Calculations on PtGe2 (space group Pnnm) with DFT (r2SCAN) yield an avg. Bader vol. (Pt) of 20.3 Å^3 and an avg. Bader vol. (Ge) of 16.4 Å^3.

Calculations on SrIr2Ga2B (space group P4/mmm) with DFT (r2SCAN) yield a V_zz at the Sr nucleus of -2.22 ×10²¹ V/m², a η_Q(Sr) of 0.00, a Sr NQCC (absolute value) of 16.3 MHz, a max. NQR freq. (Sr) of 2.72 MHz, a V_zz at the Ga nucleus of -2.33 ×10²¹ V/m² and a η_Q(Ga) of 0.00.

With r²SCAN+rVV10, we obtain for C15H11NO3S (space group P-1) a V_zz at the N nucleus of -7.85 ×10²¹ V/m², a η_Q(N) of 0.42, a N NQCC (absolute value) of 3.88 MHz, a max. NQR freq. (N) of 3.31 MHz, a V_zz at the S nucleus of -34.1 ×10²¹ V/m² and a η_Q(S) of 0.79.

Calculations on BiSb2Sn2 (space group R-3m) with r²SCAN+rVV10 yield an unscreened Drude plasma frequency ħω_p of 7.96 eV, a smallest principal Drude plasma energy ħω_p of 7.61 eV, a ħω of the lowest plasmon of 14.58 eV, a LSPR quality factor −ε′/ε″ (λ = 633 nm) of 3.0, an absorptance averaged over the solar spectrum in the opaque limit of 10 % and a visible light transmission (VLT) through a 10 nm film of 18 %.

With DFT (r2SCAN), we obtain for Al3IrNi2Ti3 (space group P-62m) an average volume per atom of 14.3 Å^3/atom.

Calculations on Nb5W4 (space group I4/mmm) with DFT (r2SCAN) yield a V_zz at the W nucleus of 4.69 ×10²¹ V/m² and a η_Q(W) of 0.81.

Calculations on Ag2As2Na3Rb (space group Pm) with r²SCAN+rVV10 yield an n-type DOS effective mass of 0.27 m_e, a N_C (300 K) of 3.4e+18 cm⁻³, an energy separation between the two lowest conduction bands of 0.71 eV, a m_h* of 0.57 m_e, a m_dh* of 0.91 m_e and a valence band effective density of states N_v at 300 K of 2.2e+19 cm⁻³.

Calculations on Y2ScPt7P3 (space group I-4m2) with DFT (r2SCAN) yield a N(E_F) including spin-orbit coupling of 0.36 per eV per atom and a cohesive energy with SOC of 5.70 eV per atom.